First-principles data

At the PET-OMat-S+D3(BJ) (machine-learned potential) level, CdZn3O4 (P-4m2) shows a bulk modulus of 124 GPa. At the PET-OMat-S (machine-learned potential) level, Ca<sub>6</sub>Cu<sub>2</sub>AuBi<sub>3</sub> (Immm, orthorhombic) shows a volume of 27 Å³ per atom. At the rVV10 level, H<sub>2</sub>HgNCl (Pmma, orthorhombic) (-1% strain applied along the [010] axis) shows a volume of 15 Å³ per atom. At the DFT-HSE06 level, TaAu (Pmma) (remark: doubtful: it includes the strain energy of another functional's geometry) shows an energy of formation of 0.0 eV per atom.